CCSD(T)//ωB97X-D3(BJ) predicts that gaseous HfI(NMe2) (name: (dimethylamido)iodohafnium) (remark: not checked against measurements; spin-contaminated; probably a little low, as the bonds to iodine come out too short) has an anion vertical detachment energy of 0.92 eV.
PBE0-D3(BJ)//ωB97X-D3(BJ) predicts that gaseous OsO (name: osmium monoxide) (remark: not checked against measurements) has an anion vertical detachment energy of 1.97 eV.
B2GP-PLYP-D3(BJ)//ωB97X-D3(BJ) predicts that gaseous Ta(NtBu)(NH2) (name: amido(tert-butylimido)tantalum) (remark: not checked against measurements) has an anion vertical detachment energy of 1.19 eV.
B2GP-PLYP-D3(BJ)//ωB97X-D3(BJ) predicts that gaseous MoH2Cl4 (name: tetrachlorodihydridomolybdenum) (remark: not checked against measurements) has an anion vertical detachment energy (the anion is rearranged) of 3.10 eV.
PBE0-D3(BJ)//ωB97X-D3(BJ) predicts that gaseous FeCl(CO)2 (name: dicarbonylchloroiron) (remark: not checked against measurements) has an anion vertical detachment energy of 2.53 eV.
B2GP-PLYP-D3(BJ)//ωB97X-D3(BJ) gives gaseous BCl2(NH2) (name: aminodichloroborane) (remark: not checked against measurements; the ion is at best metastable) an anion vertical detachment energy of 0.69 eV.
PBE0-D3(BJ)//ωB97X-D3(BJ) predicts that gaseous Ti(OiPr) (name: isopropoxotitanium) (remark: not checked against measurements) has an anion vertical detachment energy of 0.67 eV.
r²SCAN-D4//ωB97X-D3(BJ) predicts that gaseous AcOnBu (name: butyl acetate) (remark: not checked against measurements; not a one-electron transition, so may not be a spectrum's first strong band; the ion is at best metastable) has an anion vertical detachment energy (the anion is in loosely held pieces) of 3.18 eV.